We ran DFT-PBEsol on the (11-20) surface of SrCaNiZn [R3m] (6.3 Å film) and found that its WF is 3.06 eV.
We ran DD-r²SCANH on SrCa$_{3}$Zr$_{4}$O$_{12}$ [Pm] and found that its strong-absorption onset (α = 10 μm⁻¹) is 6.702 eV, its reflectance R at λ = 589 nm is 10.31 %, its refractive index at 589 nm is 1.946, its k (589 nm) is 0.000, its refractive index at 193 nm is 2.514 and its k (193 nm) is 0.011.
We ran MEAM (force field) on Co$_{5}$Cu$_{2}$ [R-3m] (remark: without LO-TO splitting) and found that its highest phonon wavenumber at q = 0 (without LO–TO splitting) is 262 cm^-1.
We ran SG4 on W$_{2}$AlGaSe$_{8}$ [Cm] and found that its formation energy is -0.37 eV per atom.
When a film with its surfaces parallel to the (010) planes of La$_{2}$AgSi (ca. 9 Å thick, in the ordered crystal's own setting, outermost Ag sites occupied by Cu) is calculated with HISS+SOC, the calculated energy gap is 0.00 eV.
Experimentally, Fe3Pt (Pm-3m) has a = 3.727 Å (Cu3Au type (L1_2)). We ran DFT-r2SCAN on L12 Fe$_{3}$Pt [Pm-3m] and found that its a-axis length is 3.743 Å.
When YSc$_{2}$ZrSb$_{2}$ [I4mm] is calculated with DFT-r2SCAN, the density of states N(E) averaged over approximately E$_{F}$ ± 0.4 eV is 0.938 states/eV per atom.
When NaScAsPO$_{7}$ [P1] is calculated with DFT-PBEsol, the cell volume per atom is 12.5 Å^3/atom.
We ran DSH on BaPbZr$_{2}$O$_{6}$ [Imm2] and found that its calculated energy gap is 5.48 eV.
We ran TM on the (001) surface of YS2 [P21/c] (7.7 Å film) and found that its ionization potential is 6.29 eV.
When the (100) surface of MnCoZn2 [I4/mmm] (3.6 Å film) is calculated with PBEsol+DMFT, the highest long-lived on-site d-electron moment in the paramagnetic (PM) phase is 3.721 Bohr magnetons and the maximum instantaneous local moment of a d shell is 3.805 Bohr magnetons.
We ran DFT (LDA) on MgNi2In [P63/mmc] and found that its formation energy is -0.17 eV per atom.